Simulation summary

| crystal | space group | functional | calculated bandgap energy [eV] |
|---|---|---|---|
| VRh2 | I4/mmm | DFT-HSE06 | 0.0 |